According to SCAN, rhenium at the titanium position in L12 TiRh3 (12.5% Re) has a density of states within about 0.4 eV of the Fermi level of 0.708 states/eV per atom.